With PET-OMAD-S (machine-learned potential), we obtain for orthorhombic In4AlPAs4 (space group Imm2, orthorhombic) (+2% uniaxial strain along [100]) a lowest optical phonon frequency at Γ (imaginary shown as negative) of 44.10 1/cm.
Calculations on trigonal Ga3NPSb (space group P3m1, trigonal) with DFT-LDA (remark: doubtful) yield a mean density of states in a window of roughly ±0.2 eV centred on EF of 0.183 states/eV per atom.
With DFT-LDA, we obtain for trigonal Sb3AlN3P (space group P3m1, trigonal) (remark: doubtful: it relaxed to a cell whose proportions differ from the given one's by over 8%) a lowest optical phonon frequency at Γ (imaginary shown as negative) of -37.74 1/cm.
Calculations on rhombohedral GaAlB3N5 (space group R3m, rhombohedral) (at 10 GPa) with r2SCAN meta-GGA yield a ΔV/V of -3.356 %.
Calculations on InS (space group Pnnm) (-4.5% biaxial strain in the (010) plane) with DFT-LDA (remark: doubtful: it relaxed to a cell whose proportions differ from the given one's by over 8%) yield an E_strain of 18.68 meV atom⁻¹ and a mean in-plane normal stress in the tension-positive convention of -2.930 GPa.
Calculations on Pb3CGe2 (space group I-4m2) with MACE-MPA-0 (machine-learned potential) yield a lowest optical phonon frequency at Γ (imaginary shown as negative) of 37.54 1/cm.
Calculations on tetragonal Na3SbSe4 (space group I-42m, tetragonal) with DFT (PBEsol) yield a formation energy from the elements of -0.63 eV/atom.
Calculations on zinc blende CdTe (at 4 GPa) with AM05 yield a calculated smallest valence-to-conduction band gap at the same k-point of 0.873 eV. Experimentally, CdTe (sphalerite, F-43m) at ambient pressure has a band gap of 1.5 eV (at Γ).
Calculations on rhombohedral InGa3AlP5 (space group R3m, rhombohedral) with r2SCAN meta-GGA (remark: doubtful) yield an effective mass of electrons of 0.32 m_0.
With DFT-LDA, we obtain for tetragonal LaBiV2O8 (space group I-4m2, tetragonal) a calculated band gap of 2.98 eV.
With MACE-MPA-0 (machine-learned potential), we obtain for rhombohedral BaLuTe2 (space group R-3m, rhombohedral) a shear modulus (VRH average) of 21.65 GPa, a Young's modulus (Voigt–Reuss–Hill average) of 55.31 GPa, an elastic modulus C11 of 65.81 GPa, an elastic modulus C12 of 20.77 GPa, an elastic modulus C13 of 34.83 GPa and an elastic modulus C33 of 60.84 GPa.
With PET-OMat-S (machine-learned potential), we obtain for triclinic In2AlGaTe4 (space group P1, triclinic) a lowest optical phonon frequency at Γ (imaginary shown as negative) of 14.19 1/cm.
Calculations on monoclinic CdZn3SSe3 (space group Cm, monoclinic) with DFT (PBEsol) yield a mean atomic volume of 22.8 Å³ per atom.
With DFT (PBEsol), we obtain for orthorhombic Mg2Cu2Al (space group Immm, orthorhombic) (on the lattice of Mg2Pd2Al) a mean density of states in a window of roughly ±0.2 eV centred on EF of 0.296 states/eV per atom, a direction-averaged Drude plasma frequency of 6.784 eV and a bulk resistivity × MFP, directional mean of 10.99 10⁻¹⁶ Ω m².
Calculations on La3AuZn2 (space group P4/mmm) with DFT (PBEsol) yield a formation energy from the elements of -0.43 eV/atom.
With r2SCAN meta-GGA, we obtain for hexagonal ZrVB4 (space group P6/mmm, hexagonal) (2 + 2 superlattice) a mean atomic volume of 9.0 Å³ per atom.